First-principles data

[SevenNet-l3i5 (machine-learned potential)] manganese aluminum [Pm-3m, cubic], ε_biax = +2.4% in the (001) plane: strain energy Es = 2.645 meV atom⁻¹, half-trace of the in-plane stress tensor (compression negative) = 1.438 GPa
[HSE06] GeAs2Te4 [R-3m, rhombohedral]: calculated E_gap = 0.37 eV